Calculated properties

Compound  Symmetry  System  Theory  Calculated band gap Eg [eV]
Cr₂NiAu  P4/mmm, No. 123  uniaxially strained by -1.2% along [110]  HSE06  0.00